First-principles data

Q: What does DFT-r2SCAN give for Ni9CuGa2 intermetallic (P4/mmm)?
A: The copper site moment is 0.08 μ_B.

Task: estimate the r²SCAN+rVV10 result for NpCs2I2Br4 (I4/mmm).
Answer: neptunium site moment 2.99 μ_B and iodine site moment -0.04 μ_B

Task: estimate the DFT-r2SCAN result for Zr6IrSn intermetallic (Pm-3).
Answer: zirconium site moment 0.04 μ_B

Q: What does DFT-r2SCAN give for the gadolinium cobalt silicide GdCo9Si2 (I41/amd)?
A: The gadolinium site moment is -7.25 μ_B and the silicon site moment is -0.08 μ_B.

Q: What does DFT-r2SCAN give for Ni2GdB2C (I4/mmm)?
A: The gadolinium site moment is 6.93 μ_B, the nickel site moment is 0.12 μ_B and the carbon site moment is -0.03 μ_B.

Task: estimate the r²SCAN+rVV10 result for the cesium yttrium plutonium sulfide Cs3Y3PuS8 (R-3m).
Answer: plutonium site moment 4.00 μ_B

Task: estimate the DFT-r2SCAN result for Fe6Pd12Cu intermetallic (R-3).
Answer: iron site moment 3.37 μ_B

Task: estimate the DFT-r2SCAN result for the scandium copper antimonide Sc6CuSb2 (P-62m).
Answer: copper site moment 0.10 μ_B and antimony site moment -0.04 μ_B